Within r2SCAN, an ordered alloy formed by replacing 1 out of every 16 Ge atoms with Be in Ge (space group Fd-3m) (neutral Ge15Be cell of symmetry R3m) (remark: good to about 1 Å³) is found to have a volume change per Be atom (from the pure host) of -12.0 Å³.